diamond-cubic Ge, substitutional Te impurity (Te_Ge), charge state +1, 1 unpaired electron, free-carrier scattering neglected, defect concentration 1 × 10²⁰ cm⁻³ | r²SCAN + T-matrix and Boltzmann transport (remark: this method missed its lab check on dopants that give free carriers; leaves out scattering by the defect's spin or reorientation; sensitive to a small gap between the defect's levels) | mean phonon-defect scattering rate at 0.5 THz (mass perturbation only): 0.0065 ns⁻¹ | mean phonon-defect scattering rate at 1 THz (mass perturbation only): 0.13 ns⁻¹ | mean phonon-defect scattering rate at 1.5 THz (mass perturbation only): 1.2 ns⁻¹ | mean phonon-defect scattering rate at 2 THz (mass perturbation only): 13 ns⁻¹ | mean phonon-defect scattering rate at 3 THz (mass perturbation only): 10 ns⁻¹ | mean phonon-defect scattering rate at 4 THz (mass perturbation only): 3.6 ns⁻¹
diamond cubic Si (Fd-3m), K on Si's site, neutral, 1 unpaired electron, K relaxed off the site, 1e20 defects/cm³ | PBEsol (partly with r²SCAN force constants) + T-matrix and Boltzmann transport (remark: the same calculation in r2SCAN missed its lab check; leaves out scattering by the defect's spin or reorientation; from a small supercell, whose images affect the defect strongly; rough, as an atom is too loosely held to be harmonic; rough, as it relaxed to another structure than r2SCAN's; that move may be an artifact of one k-point; sensitive to a small gap between the defect's levels) | mean phonon-defect scattering rate at 1 THz (mass perturbation only): 0.0051 ns⁻¹ | mean phonon-defect scattering rate at 1.5 THz (mass perturbation only): 0.029 ns⁻¹ | mean phonon-defect scattering rate at 2 THz (mass perturbation only): 0.11 ns⁻¹ | mean phonon-defect scattering rate at 3 THz (mass perturbation only): 1.9 ns⁻¹ | mean phonon-defect scattering rate at 4 THz (mass perturbation only): 7.9 ns⁻¹ | mean phonon-defect scattering rate at 6 THz (mass perturbation only): 6.1 ns⁻¹
rhombohedral ZnInGaO₄ (R3m), substitutional vanadium impurity at the In site, ordered approximant, q = +1 defect with 1 unpaired e⁻, 1E20 defects/cc, free-carrier scattering not included | PBEsol (partly with r²SCAN force constants) + T-matrix and Boltzmann transport (remark: the same calculation in r2SCAN missed its lab check on dopants that give free carriers; leaves out scattering by the defect's spin or reorientation; the change in the bonds probably reaches beyond the atoms calculated; the real, disordered material conducts heat much less well; sensitive to a small gap between the defect's levels) | mean phonon-defect scattering rate at 0.5 THz (mass perturbation only): 0.0053 ns⁻¹ | mean phonon-defect scattering rate at 1 THz (mass perturbation only): 0.081 ns⁻¹ | mean phonon-defect scattering rate at 1.5 THz (mass perturbation only): 0.41 ns⁻¹ | mean phonon-defect scattering rate at 2 THz (mass perturbation only): 0.92 ns⁻¹ | mean phonon-defect scattering rate at 3 THz (mass perturbation only): 10 ns⁻¹ | mean phonon-defect scattering rate at 4 THz (mass perturbation only): 18 ns⁻¹
zincite (ZnO), substitutional N impurity at the O site (N_O), 1 × 10^20 defects per cm^3, each with charge +1 and 2 unpaired electrons, no phonon scattering by free carriers | PBEsol (partly with r²SCAN force constants) + T-matrix and Boltzmann transport (remark: the same calculation in r2SCAN missed its lab check on dopants that give free carriers; leaves out scattering by the defect's spin or reorientation; from a small supercell, whose images affect the defect strongly; sensitive to a small gap between the defect's levels) | mean phonon-defect scattering rate at 1.5 THz (mass perturbation only): 0.00077 ns⁻¹ | mean phonon-defect scattering rate at 2 THz (mass perturbation only): 0.0024 ns⁻¹ | mean phonon-defect scattering rate at 3 THz (mass perturbation only): 0.019 ns⁻¹ | mean phonon-defect scattering rate at 4 THz (mass perturbation only): 0.015 ns⁻¹
4H-SiC (P63mc), Cl on C's site, 4H polytype, hexagonal (h) C site, neutral, 1 unpaired electron, 1e20 defects/cm³ | r²SCAN + T-matrix and Boltzmann transport (remark: this method missed its lab check; leaves out scattering by the defect's spin or reorientation) | mean phonon-defect scattering rate at 2 THz (mass perturbation only): 0.052 ns⁻¹ | mean phonon-defect scattering rate at 3 THz (mass perturbation only): 0.28 ns⁻¹ | mean phonon-defect scattering rate at 4 THz (mass perturbation only): 1.0 ns⁻¹ | mean phonon-defect scattering rate at 6 THz (mass perturbation only): 7.9 ns⁻¹ | mean phonon-defect scattering rate at 8 THz (mass perturbation only): 47 ns⁻¹ | mean phonon-defect scattering rate at 12 THz (mass perturbation only): 23 ns⁻¹
zincblende GeSi, substitutional Ir impurity at the Si site (Ir_Si), ordered host, 1×10²⁰ defects per cm³ in charge state +1, excluding free-carrier scattering | r²SCAN + T-matrix and Boltzmann transport (remark: this method missed its lab check on dopants that give free carriers; the real, disordered material conducts heat much less well) | mean phonon-defect scattering rate at 0.5 THz (mass perturbation only): 0.053 ns⁻¹ | mean phonon-defect scattering rate at 1 THz (mass perturbation only): 1.2 ns⁻¹ | mean phonon-defect scattering rate at 1.5 THz (mass perturbation only): 13 ns⁻¹ | mean phonon-defect scattering rate at 2 THz (mass perturbation only): 170 ns⁻¹ | mean phonon-defect scattering rate at 3 THz (mass perturbation only): 56 ns⁻¹ | mean phonon-defect scattering rate at 4 THz (mass perturbation only): 38 ns⁻¹
rutile GeO₂, substitutional C impurity at the O site (C_O), charge state -1, 1 unpaired electron, free-carrier scattering neglected, defect concentration 1 × 10²⁰ cm⁻³ | HSE06 (partly with r²SCAN force constants) + T-matrix and Boltzmann transport (remark: the same calculation in r2SCAN missed its lab check on dopants that give free carriers; leaves out scattering by the defect's spin or reorientation) | mean phonon-defect scattering rate at 1.5 THz (mass perturbation only): 0.00044 ns⁻¹ | mean phonon-defect scattering rate at 2 THz (mass perturbation only): 0.0013 ns⁻¹ | mean phonon-defect scattering rate at 3 THz (mass perturbation only): 0.0061 ns⁻¹ | mean phonon-defect scattering rate at 4 THz (mass perturbation only): 0.017 ns⁻¹ | mean phonon-defect scattering rate at 6 THz (mass perturbation only): 0.097 ns⁻¹ | mean phonon-defect scattering rate at 8 THz (mass perturbation only): 0.72 ns⁻¹